Calculated properties

An O atom (bonded to 1 Ga and 3 Zn; 3.69 Å from the defect) at interstitial H (charge +1; as a hydroxyl; nearest metals Zn at 2.2 Å, Ga at 2.4 Å, In at 2.7 Å, Ga at 2.8 Å and In at 2.9 Å) in amorphous InGaZnO4 was studied in HSE06 on r2SCAN geometries (remark: such values missed their lab check; a learned potential made the glass), where its quadrupole coupling C_Q of ¹⁷O equals -1.51 MHz.